First-principles data

* amorphous SiO2 with 4.1 OH per nm², reaction [C2H5O]* + MoO2Cl2 → Cl* + [C2H5O]MoO2Cl at a full inhibitor layer of ethanol (bound by EtOH + OH* → C2H5O* + H2O; 3.4 per nm²), 1.45 nm² cell, gas at 10 Pa: transition-state theory on HSE06-D3(BJ)//r2SCAN+rVV10 (remark: not checked against measurements; an unconfirmed saddle; one patch of a glass that a learned potential made; the slab has a lower form; with estimated vibrations) log10(r_net / s⁻¹) per site at 250 °C, competing reactions neglected -6.6, log10(r_net / s⁻¹) per site at 400 °C, competing reactions neglected -5.4, log10(r_net / s⁻¹) per site at 550 °C, competing reactions neglected -4.5
* InGaZnO4 in the amorphous phase, Zn atom (bonded to 5 O; 3.07 Å from the defect) at interstitial H (charge +1; as a hydroxyl; nearest metals Zn at 2.3 Å, In at 2.5 Å, Zn at 2.6 Å, Ga at 2.6 Å and Zn at 2.8 Å): HSE06 on r2SCAN geometries (remark: such values missed their lab check; a learned potential made the glass; the sign means little, as η is near 1) ⁶⁷Zn quadrupole coupling constant (C_Q) -17.5 MHz
* C at the symmetric (20-21)[1-210] tilt GB in Ru (hcp), number of solute atoms per unit GB area = 1.39 nm⁻²: PBEsol (remark: the same calculation in r2SCAN missed its lab check) segregation energy at the most stable site, relative to the most stable site in bulk Ru (negative = bound) -1.34 eV